Computed values

low cristobalite (silica), (001)-oriented surface, 5.3 Å film
functional: rev-vdW-DF2
electron affinity: 4.3 eV
measured: SiO2 (amorphous): electron affinity 0.9 eV (298 K)

SSn3Te2(10-10) [P-3m1], 7.5 Å film
functional: r²SCAN
electron affinity: 4.4 eV

LaYO3 [P3m1], (11-20) surface, 7.6 Å film
functional: GGA-PBEsol
electron affinity: 1.3 eV

niobium selenide Nb2Se3 [P2_1/m], (010)-oriented surface, 5.2 Å film
functional: DFT-LDA
electron affinity: 4.7 eV